compound; symmetry; system; method; remark; result
amorphous WO3, OH coverage 4.1 nm⁻² (native WOx model); -; "reaction O-[C5H13O2Si]* + Hf(NMe2)4 → O-Hf(NMe2)3* + [C5H13O2Si]NMe2 (Hf(NMe2)4 = tetrakis(dimethylamido)hafnium) at a full inhibitor layer of trimethoxy(propyl)silane (bound by Si(nPr)(OMe)3 + H* → SiC5H13O2* + CH4O; 2.0 per nm²), 1.46 nm² cell, gas at 10 Pa"; transition-state theory on optB88-vdW//r2SCAN+rVV10; "not checked against measurements; from a constrained structure, not a true saddle; its electronic state is in doubt; one patch of a glass that a learned potential made; with estimated vibrations"; log10 of the rate constant of the reaction from the adsorbed state in s⁻¹ (250 °C) -8.4
pristine β-Si3N4(10-10); -; etch step CH3Cl(g) → CH3 (on 1 N) + Cl (on 1 Si), with the surface's N-Si parted (CH3Cl breaking its C-Cl bond), 1.32 nm² cell; transition-state theory on RPBE//r2SCAN+rVV10; not checked against measurements; "log10 of the rate of crossing the barrier in s⁻¹ (from the gas at 1 Torr, per free site, 600 °C) 0.5; log10 of the rate constant of crossing the barrier in s⁻¹ (from the adsorbed state, 25 °C) 1.3; log10 of the rate constant of crossing the barrier in s⁻¹ (from the adsorbed state, 250 °C) 5.9; log10 of the rate constant of crossing the barrier in s⁻¹ (from the adsorbed state, 600 °C) 8.4"
amorphous In-Ga-Zn oxide (In:Ga:Zn = 2:1:2); -; "In atom (neighbours O at 2.05, 2.07, 2.11 and 2.12 Å; nearest metal Zn at 2.95 Å; 2.16 Å from the defect) at an O vacancy (charge +1; the missing O was bonded to 3 In; nearest metals In at 2.1 Å, In at 2.2 Å, In at 2.6 Å, In at 3.3 Å and Zn at 3.5 Å)"; HSE06 on r2SCAN geometries; "a learned potential made the glass; this form is never the stable one in HSE06"; "net s spin on the atom (in its PAW sphere) 0.016 electrons; net p spin on the atom (in its PAW sphere) 0.009 electrons; net d spin on the atom (in its PAW sphere) 0.005 electrons"
reaction Rh(Me-amd)* + H* → Rh* + HMe-amd* on Si-terminated MnP-type RhSi(011) (axes b < a < c); -; HMe-amd: N,N'-dimethylacetamidine, Me-amd: N,N'-dimethylacetamidinate; harmonic transition-state theory on rev-vdW-DF2; "this method missed its lab check on barriers; the saddle is only one stage's, and another may be higher; DFT didn't follow the whole path"; "log10 of the forward rate constant in s⁻¹ (200 °C, per site at unit coverages) 4.5; log10 of the forward rate constant in s⁻¹ (300 °C, per site at unit coverages) 5.9; log10 of the forward rate constant in s⁻¹ (400 °C, per site at unit coverages) 6.9; log10 of the backward rate constant in s⁻¹ (300 °C, per site at unit coverages) 9.8"
Ta; Im-3m, No. 229; B at an interstitial site; LAK + defect scattering theory; -; residual resistivity in the dilute limit 6.63 μΩ cm per at.%
a free-standing (-111) film of 2 cation layers cut from monoclinic (P21/c) Hf0.5Zr0.5O2; -; Hf and Zr in alternate planes, with 4 H2O taken up on each face per 44 Å² cell; PBEsol on r2SCAN+rVV10 geometries; not checked against measurements; energy relative to the bulk monoclinic (P21/c) phase and free H2O at 0 K -345.3 meV per cation
C-alloyed polar Pca2₁ ZrO2 with C on 3.12% of cation sites; -; stress-free, one quasi-random Zr31CO64 cell, single domain, axis 1 the long one and 3 along the polarization as counted from fluorite; HSE06 hybrid DFT; not checked against measurements; "elastic constant C11 331 GPa; elastic constant C22 379 GPa; elastic constant C33 384 GPa; elastic constant C23 125 GPa; elastic constant C13 99 GPa; elastic constant C12 124 GPa"
bare W(110) versus amorphous Si3N4 with 4.3 NH2 and 4.3 NH per nm²; -; initial uptake of (cyclopentadienyl)trimethoxohafnium with no inhibitor, precursor at 10 Pa; transition-state theory on rev-vdW-DF2//r2SCAN+rVV10 (no better than guessing on published processes); "this method missed its lab check on sticking probabilities; first steps on ideal surfaces, not a film's selectivity; one patch of a glass that a learned potential made; the slab has a lower form; this approach missed its lab check on selectivity; uptake on W(110) may be too high"; "log10 of the uptake rate on W(110) over that on Si3N4 (150 °C) 5.4; log10 of the uptake rate on W(110) over that on Si3N4 (250 °C) 6.0; log10 of the uptake rate on W(110) over that on Si3N4 (350 °C) 6.5"
dissociative electron attachment to gas-phase BCl2(PH3) yielding Cl⁻ and BCl(PH3); -; -; r2SCAN-D4//ωB97X-D3(BJ); "not checked against measurements; a ground state's spin is unsure; a ligand is only loosely held, with no true bond"; thermochemical threshold energy at 0 K 1.17 eV
Si-O scission by OH⁻(aq) in Si(OH)3-OZr(OH)3 (Zr silicate cluster); -; 3 further explicit waters, etchant at 1 mol/L, associative path; r2SCAN-D4/SMD//B3LYP-D4; "this method missed its lab check; in ωB97M-V/SMD it lies below a neighboring minimum, so is no barrier from that side; includes the metal's uptake of water; the metal may hold too few waters; forms with a further bridge, which can be much lower, were left out"; Gibbs energy of the second transition state relative to the separated reactants (H transfer, 25 °C) -9.6 kJ/mol
Cl on O's site in amorphous Ga-Zn oxide (Ga:Zn = 1:1); -; at an O site originally bonded to Ga at 1.83 Å, Ga at 1.88 Å, Zn at 1.99 Å, Fermi level at the conduction band minimum, against ½Cl2 and ½O2; DD-PBE0; "a learned potential made the glass; not checked against measurements; one site in one model; includes a lasting rearrangement of the glass"; formation energy (charge +1) 3.19 eV
wurtzite Al0.75Sc0.25N alloyed with La at 16.7% of the cation sites; -; stress-free, one quasi-random Al28Sc12La8N48 cell; r2SCAN+rVV10; -; "mean Bader charge of Al 2.48 e; mean Bader charge of La 1.80 e; mean Bader charge of Sc 1.88 e; mean Bader charge of N -2.22 e"
unsupported 5-cation-layer (111) slab cleaved from ferroelectric o-ZrO2 (Pca21); -; polar axis c, with 1 H2O taken up on each face and 1 × (H⁺ taken off on the positive face and H⁺ added on the negative face) per 46 Å² cell; r2SCAN+rVV10; not checked against measurements; "mean bond length of OH bound to 2 cations (at the polarization's negative face) 2.19 Å; mean Bader charge of OH bound to 2 cations (at the polarization's negative face) -0.70 e"
a single Mo adatom on W(110) with Ir in a quarter of its top layer; -; -; r2SCAN+rVV10; "this method missed its lab check on metal adatoms; the added element's arrangement is assumed"; adsorption energy from the free atom (negative if bound) -5.299 eV
an SnS-type monolayer of GeSe; -; at +4% strain along the armchair axis with the other axis held, uniform polarization reversal at fixed lattice; GGA-PBEsol; not checked against measurements; switching barrier 84.87 meV per 4-atom cell
gaseous cyclohexene; -; -; ωB97X-D3(BJ); -; "Hirshfeld charge on each CH group -0.02 e; Hirshfeld charge on each CH2 group 0.01 e"
4H-SiC(0001) with one OH bonded to every surface silicon atom; -; etch step (*C)3Si(OH) + HF(g) + H2O(g) → (*C)3SiF + H2O(g) + H2O(g) (HF replacing OH, with H2O as the proton's relay), 0.98 nm² cell; HSE06-D3(BJ)//r2SCAN+rVV10 with a ωB97M-V cluster correction; "not checked against measurements; on the hexagonally stacked one of this polytype's two terraces"; "co-adsorption energy of both molecules before reaction (negative if bound) -0.92 eV; reaction energy (from the separated reactants to the separated products) -0.12 eV; reaction energy (from the separated reactants to the adsorbed products, before desorption) -1.14 eV; desorption energy of both gaseous products 1.01 eV"
amorphous InGaZnO4 (a-InGaZnO4); -; "O atom (neighbours Zn at 1.86 Å (which has 3 O), In at 2.04 Å (5 O), In at 2.10 Å (5 O); 3.3 Å from the defect) at an O vacancy (charge +2; the missing O was bonded to 2 In and 1 Ga; nearest metals In at 2.3 Å, Ga at 2.9 Å, In at 3.0 Å, Ga at 3.7 Å and Ga at 3.8 Å), 1 eV broadening, energy scale calibrated to ZnO's measured peak"; r2SCAN with a full core hole; "such values missed their lab check; a learned potential made the glass"; "onset of the O K-edge absorption (where the cross-section reaches 0.25 Mb) 531.22 eV; centroid of the O K-edge absorption (over 528 to 548 eV) 538.25 eV; peak energy of the O K-edge absorption (1st of 4 peaks) 532.4 eV; peak energy of the O K-edge absorption (2nd of 4 peaks) 535.5 eV; peak energy of the O K-edge absorption (3rd of 4 peaks) 539.1 eV; peak energy of the O K-edge absorption (4th of 4 peaks) 544.2 eV"
amorphous SiO2 surface at a coverage of 4.1 OH per nm²; -; "N atom (in C3H9HfNO; bonded to 2 C and Hf) of the adsorbed product of the step (O)2Hf(NEtMe)2* + H2O → (O)2Hf(NEtMe)(OH)* + HNEtMe (earlier: Hf(NEtMe)4 binds at O-H and loses NEtMe as HNEtMe, then the grafted group loses NEtMe as HNEtMe to another O-H), coverage 0.69 per nm²"; r2SCAN ΔSCF on r2SCAN+rVV10 geometries; "not checked against measurements; one small patch, and a learned potential made the glass; the surface is metastable, as it has a lower form; the product may have lower forms"; "core-level N 1s binding-energy shift (relative to N bonded to 2 C and Hf in gaseous Hf(NEtMe)4) 0.62 eV; initial-state part of the N 1s shift (relative to N bonded to 2 C and Hf in gaseous Hf(NEtMe)4) 1.04 eV; final-state (screening) part of the N 1s shift (relative to N bonded to 2 C and Hf in gaseous Hf(NEtMe)4) -0.42 eV"
Si(111), with one F on each top Si atom; -; etch step (*Si)3Si• + C2F6(g) → (*Si)3SiF + CF3(CF2)(g) (the dangling bond taking F from C2F6), 1.15 nm² cell; HSE06-D3(BJ)//r2SCAN+rVV10; "this method missed its lab check on barriers; semilocal DFT tends to lower or remove radicals' barriers"; "activation barrier (from the adsorbed state) 1.26 eV; transition-state energy (relative to the separated reactants) 1.06 eV; reverse barrier (from the adsorbed products) 1.45 eV; overall barrier (largest rise from any state to a later one, desorption included) 1.26 eV"
gas-phase reaction TiCl2(OiPr)2 → TiCl2(OiPr) + OiPr; -; -; PBE0-D3(BJ); not checked against measurements; "bond dissociation enthalpy at 298 K 386.4 kJ/mol; reaction entropy at 298 K and 1 bar 200 J/(mol K)"
As2Se3; C2/m, No. 12; substitutional O impurity at the Se site, on the 4i site with 3 As neighbours at a mean 2.64 Å; DD-RSH-CAM; -; "distance from the O atom to its nearest neighbour, As (charge 0) 1.67 Å; displacement of the O atom from the lattice site (charge 0) 0.71 Å; distance from the O atom to its nearest neighbour, As (charge -2) 1.66 Å; displacement of the O atom from the lattice site (charge -2) 0.69 Å"
the reaction SiCl3CH3* → SiCl2CH3* + Cl* on Si-terminated C49-TiSi2(021) (axes a < c < b); -; -; harmonic transition-state theory on RPBE//rev-vdW-DF2; -; "log10 of the backward rate constant in s⁻¹ (300 °C, per site at unit coverages) -2.9; log10 of the reaction probability per collision from the gas (300 °C) -17.3"
GaN(0001) with OH on three of every four top Ga atoms and H2O on the fourth, with adsorbed O2; -; coverage 0.95 per nm², intact; HSE06-D3//r2SCAN+rVV10; "not checked against measurements; the slab has an unscreened polarization field; the surface is metastable, as it has a lower form"; adsorption energy (negative if bound) -0.10 eV
tetragonal (P42/nmc) HfO2 with Eu on 12.5% of the cation sites and compensating vacancies on 3.12% of the O sites; -; stress-free, one quasi-random Hf28Eu4O62 cell; r2SCAN meta-GGA; "not checked against measurements; the tetragonal cell is distorted, and is tetragonal only on average"; "shortest edge of the pseudocubic cell 5.137 Å; middle edge of the pseudocubic cell 5.138 Å; longest edge of the pseudocubic cell 5.158 Å"
gas-phase ion-pair formation e⁻ + As(OEt) → As⁻ + OEt⁺ (rearranged) + e⁻; -; -; B2GP-PLYP-D3(BJ)//ωB97X-D3(BJ); not checked against measurements; thermochemical threshold energy at 0 K 8.32 eV
H-elimination step cyclo[CH(CH2CH3)CH2CH2CH2CH2CH2]* → cyclo[C(CH2CH3)CH2CH2CH2CH2CH2]* + H* on an Mo(111) slab; -; -; harmonic transition-state theory on RPBE//rev-vdW-DF2; -; "log10 of the backward rate constant in s⁻¹ (300 °C, per site at unit coverages) 8.7; log10 of the reaction probability per collision from the gas (300 °C) -14.5"
gaseous Ru(tBu-dad); -; name: (1,4-di-tert-butyl-1,4-diazabutadiene)ruthenium; binary-encounter-Bethe (BEB) theory on Hartree-Fock orbitals with an ωB97M-V threshold; "not checked against measurements; its ionization threshold is unsure; Hartree-Fock's electronic state may differ from DFT's; a ground state's spin is unsure"; "peak total electron-impact ionization cross section 35.9 Å²; electron energy at the peak of the ionization cross section 74 eV"
monoclinic P21/c HfO2 with 6.25% cation-site Sc doping and 1.56% of O sites vacant for charge compensation; -; clamped to the polar phase's (111) plane at +3% biaxial strain, in its own lowest orientation, one quasi-random Hf30Sc2O63 cell; DFT-LDA; not checked against measurements; "mean static permittivity (at fixed strain) 18.4; static permittivity normal to the film (at fixed strain, with its long axis at about 55° to the film's normal, its twofold axis at about 55° to the film's normal and the normal within its obtuse angle) 18.4; mean optical permittivity 5.07; lowest principal static permittivity (at fixed strain) 15.3; middle principal static permittivity (at fixed strain) 19.2; highest principal static permittivity (at fixed strain) 20.8"
interstitial H in amorphous In-Zn oxide (In:Zn = 2:1); -; charge +1, as a hydroxyl whose O is bonded to Zn at 2.08 Å, In at 2.24 Å, In at 2.25 Å, with the next O 1.65 Å from H; r2SCAN meta-GGA; "a learned potential made the glass; this method's wavenumbers just missed their lab check"; "harmonic O-H stretch wavenumber 2881 cm-1; O-H bond length 1.008 Å; Bader charge of H 0.62 e"
a-HfO2 with a surface OH coverage of 6.7 per nm²; -; reaction O-H* + Ti(NMe2)4 → O-Ti(NMe2)3* + HNMe2 (Ti(NMe2)4 = tetrakis(dimethylamido)titanium), 1.19 nm² cell; ωB97M-V//r2SCAN+rVV10; "not checked against measurements; one patch of a glass that a learned potential made; other bonds change too"; "reaction energy (from the separated reactants to the adsorbed products) -2.71 eV; reaction energy (from the separated reactants to the separated products) -1.80 eV; desorption energy of the gaseous product 0.91 eV"
amorphous In-Ga-Zn oxide (In:Ga:Zn = 2:1:1); -; "O atom (bonded to 2 In and 1 Ga; 3.01 Å from the defect) at an O vacancy (charge 0; the missing O was bonded to 2 In and 2 Zn; nearest metals Zn at 1.6 Å, Zn at 1.9 Å, In at 2.1 Å, In at 2.5 Å and Ga at 3.4 Å)"; r2SCAN meta-GGA; "not checked against measurements; a learned potential made the glass; with the core hole its sign may differ"; "initial-state O 1s binding-energy shift (relative to its element's mean in the defect-free film) -0.17 eV; initial-state O 1s binding-energy shift (relative to the same atom without the defect) 0.07 eV"